Calculated properties

Task: estimate the r2SCAN meta-GGA result for Lu3TlC [Pm-3m].
Answer: density of states within about 0.4 eV of the Fermi level 0.153 states/eV per atom

Q: What does HSE06 hybrid DFT give for Hf₅C₄N (010) [Immm] (6.9 Å thick film)?
A: The calculated band gap is 0.00 eV.

Task: estimate the HSE06 hybrid DFT result for a neutral Ge vacancy in BaPd3Ge [Imma] (30-atom cell).
Answer: density of states within about 0.4 eV of the Fermi level 0.301 states/eV per atom

Task: estimate the PET-OMat-S (machine-learned potential) result for the neutral Fe vacancy (V_Fe) in CaFe₂Al₃ [Cmcm] (24-atom supercell, referenced to the pure elements).
Answer: formation energy 1.46 eV

Q: What does r2SCAN meta-GGA give for CsLuTe₂ (112̄0) [R3̄m] (6.6 Å thick film)?
A: The surface energy is 0.45 J/m².

Q: What does r2SCAN meta-GGA give for sodium diselenide [P6₃/mmc]?
A: The volume is 25.2 Å³ per atom.

Task: estimate the PET-OMat-S (machine-learned potential) result for Y₂LuScS₆ [C2/m].
Answer: shear modulus (Hill average) 39.10 GPa, Young's modulus (Hill average) 99.84 GPa, highest zone-centre vibration of the computed cell 336.2 cm⁻¹, energy of mixing from YLuS3 and YScS3 in the Cmcm structure -2.015 meV/atom, Poisson's ratio (Hill average) 0.277 and longitudinal speed of sound in a polycrystal 5.285 km/s

Task: estimate the r2SCAN meta-GGA result for BaLaPd₂Sb₂ (112̄0) [P3̄m1] (9.1 Å thick film) (remark: doubtful).
Answer: density of states within about 0.2 eV of the Fermi level 0.575 states/eV per atom

Q: What does DFT (PBEsol) give for a freestanding sheet of In₂Po₅?
A: The electron affinity is 3.90 eV.

Q: What does rSCAN give for a Ga-for-Al substitution (Ga_Al) in Cu2Sb-type manganese aluminum germanide (1 in every 8 substituted)?
A: The density of states within about 0.4 eV of the Fermi level is 0.362 states/eV per atom, the spin polarisation near the Fermi level is 29.13 %, the net spin moment of the cell is 19.08 μB and the largest spin moment on one atom is 2.636 μB.

Q: What does PET-OMat-S (machine-learned potential) give for the (100) surface of MgPtPd4 [Cmmm] (5.9 Å film)?
A: The surface energy is 1.50 J/m².

Q: What does MACE-MPA-0 (machine-learned potential) give for Hf4CuZn [P4/mmm]?
A: The lowest optical phonon at the zone centre (negative if imaginary) is 60.49 cm⁻¹.

Q: What does HSE06 hybrid DFT give for Co₂Ag₃Cu (112̄0) [P3m1] (5.4 Å thick film)?
A: The work function is 4.09 eV.

Task: estimate the HSE06 hybrid DFT result for a slab model of the (100) surface of La₂IrGe (roughly 11 angstroms thick, using the ordered phase's crystallographic axes, outermost lanthanum atoms replaced by yttrium).
Answer: work function 3.40 eV

Q: What does DFT-LDA give for a neutral Cu interstitial (Cuᵢ) in Mg₄NiCu₂ [R3̄m] (28-atom simulation cell)?
A: The density of states within about 0.4 eV of the Fermi level is 0.365 states/eV per atom.

Q: What does HSE06 hybrid DFT give for Cs₂NiCl₅ [I4mm]?
A: The mean electron effective mass is 2.55 electron masses.